crystal	space group	method	formation energy from the elements [eV/atom]
orthorhombic ScCoP	Pnma	DFT (r2SCAN)	-1.15
orthorhombic La5Zn2O2	Ima2	r²SCAN+rVV10	-1.47
cubic Ba4TiBi4	P-43n	r²SCAN+rVV10	-1.01
triclinic SrBON	P-1	hybrid DFT (HSE06)	-2.04
triclinic Ag31(TeI)(SO4)8Te7	P1	r²SCANh	-0.77
orthorhombic CsNdZnTe3	Cmcm	DFT (r2SCAN)	-1.33
monoclinic Mo9Zn7Al20	C2/m	OFR2	-0.29
tetragonal Lu5Sb2Te2	I4/mmm	r²SCAN+rVV10	-1.13
tetragonal Li2TiN2	I4_1/acd	DFT (r2SCAN)	-1.19
BiScS3	R3c	DFT (r2SCAN)	-1.27
cubic Ca3NTe	Pm-3m	DFT (r2SCAN)	-1.20
cubic KBa7Hf4Ta4O24	P-43m	DFT (r2SCAN)	-3.37